{"formula": "gas-phase oxidative addition of Cl2 to Pt(CH3)2(CO)2 to form Pt(CH3)2Cl2(CO)2", "xc": "ωB97X-D3(BJ)", "d(Cl–Cl) of the cleaved bond in the product [angstrom]": 4.65, "residual Mayer bond order of the cleaved Cl-Cl bond in the product": 0.12, "length of the newly formed Pt–Cl bond in the product [angstrom]": 2.32, "Mayer bond order between the newly bonded Pt and Cl atoms in the product": 0.80, "net atomic charge of Pt in the product from Hirshfeld population analysis [e]": 0.47}